Computed values

Within RPBE on rescaled rev-vdW-DF2 geometries, Ta in place of one Co atom 3.8 Å below the Co/Si-terminated CoSi2(110) surface (remark: the same calculation in rev-vdW-DF2 missed its lab check on pure metals; metastable, as the impurity lies lower away from the site) is found to have a substitution energy (Ta taken from solid Ta, Co returned to ferromagnetic solid Co) of 2.29 eV. substitutional Ir at a lattice site 2.3 Å below the stepped Ru(10-15) surface was studied in RPBE on rescaled rev-vdW-DF2 geometries (remark: the same calculation in rev-vdW-DF2 missed its lab check on pure metals), where its substitution energy (Ir taken from solid Ir, Ru returned to solid Ru) equals -0.10 eV and its segregation energy (from the like site 3.9 Å deep, negative if this site is favored) equals 0.10 eV. substitutional Rh at a site 1.9 Å below the Pd(100) surface was studied in rev-vdW-DF2 (remark: this method missed its lab check on pure metals), where its substitution energy (Rh taken from solid Rh, Pd returned to solid Pd) equals 0.27 eV and its segregation energy (from the like site 3.9 Å deep, negative if this site is favored) equals 0.01 eV. one molybdenum atom incorporated on the titanium sublattice of TiSi at 5.1 Å below the Si/Ti-terminated (210) face (axes b < c < a) was studied in BEEF-vdW on rescaled rev-vdW-DF2 geometries (remark: the same calculation in rev-vdW-DF2 missed its lab check on pure metals), where its substitution energy (Mo taken from solid Mo, Ti returned to solid Ti) equals 0.85 eV. Within PBEsol on r2SCAN geometries, Re substituted at the Cu position in non-crystalline Cu50Zr50 (mean over sites) (remark: not checked against measurements; a learned potential made the glass) is found to have a substitution energy (against bulk Re and bulk Cu) of 0.35 eV. one scandium atom incorporated on the rhodium sublattice of RhAl at 0.2 Å below the Al/Rh-terminated (110) face was studied in r2SCAN+rVV10 on rescaled rev-vdW-DF2 geometries (remark: the same calculation in rev-vdW-DF2 missed its lab check on pure metals), where its substitution energy (Sc taken from solid Sc, Rh returned to solid Rh) equals 0.77 eV and its segregation energy (from the like site 4.3 Å deep, negative if this site is favored) equals -1.76 eV. Within rev-vdW-DF2, Sc_Si in ZrSi2(021) (Si-terminated, top-plane site) (axes c < a < b) (remark: this method missed its lab check on pure metals) is found to have a substitution energy (Sc taken from solid Sc, Si returned to solid Si) of 0.61 eV and a segregation energy (from the like site 5.6 Å deep, negative if this site is favored) of -0.60 eV. one zinc atom incorporated substitutionally on the silicon sublattice of TiSi2 (C54 phase) 0.5 Å below the Si/Ti-terminated (131) surface (axes a < b < c) was studied in RPBE on rescaled rev-vdW-DF2 geometries (remark: the same calculation in rev-vdW-DF2 missed its lab check on pure metals), where its substitution energy (Zn taken from solid Zn, Si returned to solid Si) equals 0.45 eV and its segregation energy (from the like site 4.6 Å deep, negative if this site is favored) equals -0.64 eV.